DFT results

r2SCAN+rVV10 with HSE06 band edges run on Zn (0001)/Li2O (110) finished: electron barrier = 3.53 eV
r2SCAN+rVV10 run on R-3m Y2C(0001) on Fd-3m Bi2Ir2O7(111) finished: work of separation = 5.03 J/m², shortest distance across = 2.25 Å, contact potential = -1.82 eV
r2SCAN+rVV10 run on Ru (10-11)–ML h-BN interface finished: unrelaxed work of separation = 0.638 J/m², spacing = 2.809 Å, work function of the contact = 5.064 eV, change of vacuum level on adding the sheet = -1.383 eV
r2SCAN+rVV10 run on trigonal GeO2 (10-10) deposited on Pt (111) (remark: this method missed its lab check) finished: static permittivity of the film's bulk crystal along the normal = 6.02, electronic permittivity of the film's bulk crystal along the normal = 2.99
r2SCAN+rVV10 run on Cu3Al (001) deposited on Ge2Sb2Te5 (0001) finished: shortest distance across = 2.60 Å, interface dipole = 0.39 eV
r2SCAN+rVV10 run on Fm-3m CoSi2(110) on P-62m TaN(10-11) finished: work of separation = 3.18 J/m², shortest distance across = 1.76 Å, contact potential = 0.89 eV
r2SCAN+rVV10 with HSE06 band edges run on Pd (001)/ZnO (10−10) finished: electron barrier = 0.65 eV [observed: Pd on ZnO: Schottky barrier for electrons = 0.68 eV (300 K, vacuum cleaved, photoresponse)]
r2SCAN with HSE06 band edges run on Ni3Si/Si (001) interface, with Al segregation (remark: this method failed its lab check) finished: electron barrier = 0.58 eV, hole barrier = 0.54 eV
r2SCAN+rVV10 with HSE06 band edges run on KSmS2 (10-14)/In4Te3 (010) heterojunction (remark: 4f levels left out) finished: valence offset (film less substrate) = -1.94 eV, conduction offset (film less substrate) = 0.68 eV
r2SCAN+rVV10 with HSE06 band edges run on CrB (010) on top of AlSb (100) (remark: this method failed a lab check: a barrier's change between two metals on one substrate) finished: electron barrier = 0.85 eV, hole barrier = 0.71 eV
r2SCAN+rVV10 run on cubic HfO2 (110) deposited on GeAsSe (001) finished: work of separation = 0.43 J/m², shortest distance across = 3.00 Å, interface dipole = 0.19 eV
DFT-r2SCAN run on Si-site As at the interface of TiSi2(010) (C54 structure) with silicon (001), 0.67×10¹⁴ cm⁻² (remark: the contact is strongly strained; an idealized interface; this method failed its lab check) finished: segregation energy (from the interior of Si) = -0.90 eV, segregation energy (from the interior of C54-TiSi2) = -0.23 eV